First-principles data

- amorphous oxide of In and Zn in the atomic ratio 1:3, O atom (bonded to 3 In and 1 Zn; 1.59 Å from the defect) at interstitial H (charge -1; as a hydroxyl; nearest metals In at 2.3 Å, Zn at 2.4 Å, Zn at 2.6 Å, In at 2.7 Å and Zn at 2.7 Å): LAK on r²SCAN geometries (remark: such values missed their lab check; a learned potential made the glass; it may ionize in a larger cell; metals trap two of the electrons, and in HSE06 such forms are almost never as stable as charge +1) ¹⁷O QCC (C_Q) 1.79 MHz
- SiO2 on (001)-oriented Si0.75Ge0.25 strained to match the silicon lattice, O atom (bonded to 2 Si at 1.61 to 1.63 Å with an angle of 166°; 1.6 Å from the defect's centre; 0.4 Å into the amorphous SiO2 from the interface) at a Si dangling bond (backed by two Si and one O) (charge 0; spin moment 1 μB; 0.8 Å into the Si0.75Ge0.25 from the interface) in a stack: HSE06 ΔSCF (remark: atoms' shifts narrowly missed their lab check; one small model of the interface; the alloy is an ordered stand-in; the mean of any spin-split line) O 1s chemical shift relative to the same atom in the absence of the defect -0.04 eV
- amorphous phase of In-Ga-Zn-O with 1:2:1 cation stoichiometry, O atom (bonded to 2 In and 1 Ga; 2.92 Å from the defect) at an O vacancy holding one H (charge +1; as H on metal; the missing O was bonded to 1 In, 2 Ga and 1 Zn; nearest metals Ga at 1.8 Å, Ga at 2.1 Å, In at 2.2 Å, Zn at 2.4 Å and Zn at 3.6 Å): r2SCAN (remark: such values missed their lab check; a learned potential made the glass) ¹⁷O QCC (C_Q) 4.22 MHz, quadrupolar asymmetry 0.80
- one Ni adatom on free-standing graphene with an isolated C vacancy at a biaxial tensile strain of 4%: HSE06+rVV10 on r²SCAN+rVV10 geometries (remark: the same calculation in r2SCAN+rVV10 missed its lab check) maximum binding energy over all sites, relative to the free atom (positive = bound) 6.46 eV, relative energy of the permeation transition state (reference: isolated atom) -5.31 eV, energy relative to an adatom on the pristine sheet at its deepest site -5.45 eV, energy relative to an adatom on the pristine sheet at the transition state for passing through -4.31 eV